{"compound": "Si0.5Ge0.5(100)-(2×1), with one H on each dimer atom", "system": "F atom (bonded to Si of the surface) of reacted NF3 (split into F2N (on Ge) and F (on Si)), coverage 0.82 per nm²", "method": "r2SCAN+rVV10", "remark": "one random arrangement of the alloy; other products may be lower", "distance from adsorbate F to the bonded surface Si atom [Å]": 1.61, "Δz above the uppermost heavy atom of the adsorbate-free surface [Å]": 1.0}
{"compound": "OH⁻-induced Si–Si cleavage of Si(OH)3-SiH2OH in water (cluster model for Si)", "system": "3 further explicit waters, etchant at 1 mol/L, associative path", "method": "r2SCAN-D4/SMD//B3LYP-D4", "remark": "this method missed its lab check", "ΔG‡ at 25 °C (maximum rise in G from the reactants or any prior minimum) [kJ mol⁻¹]": 55.3, "log10 of the Eyring rate constant per bond (s⁻¹) at 25 °C and 1 M etchant": 3.1}
{"compound": "Mg substituting for one Sc atom at a depth of 0.2 Å in Al/Sc-terminated Al3Sc(111)", "method": "r2SCAN+rVV10 on rescaled rev-vdW-DF2 geometries", "remark": "the same calculation in rev-vdW-DF2 missed its lab check on pure metals", "substitutional formation energy E_form (Mg supplied by solid magnesium, Sc removed to solid scandium) [eV]": 1.44, "energy change on moving the impurity to this site from an equivalent site 4.9 Å below the surface [eV]": -0.82}
{"compound": "gas-phase dissociation ZnMe(OH)⁻ → ZnMe + OH⁻", "method": "ωB97M-V//ωB97X-D3(BJ)", "remark": "not checked against measurements; more diffuse functions might bind the anion more; the ion is at best metastable", "ΔE of dissociation at 0 K [eV]": 2.40}